crystal  case  functional  length of the new O-Al bond in the product [Å]
fluorinated α-phase Al2O3(0001) with 15.3 F per square nanometre  ligand transfer F* + Sn(acac)2 → acac* + SnF(acac), which hands acac to a top Al atom (originally bonded to 3 O and 3 F), lateral cell area of 1.37 nm²  r²SCAN+rVV10  1.80